DFT results

Task: estimate the PBEsol result for SnSi3 (R3m) (on the lattice of GeSi3).
Answer: density of states within about 0.2 eV of the Fermi level 0.122 states/eV per atom

Q: What does r2SCAN+rVV10+SOC give for La2Zn2Sn (Immm)?
A: The density of states within about 0.2 eV of the Fermi level is 0.916 states/eV per atom.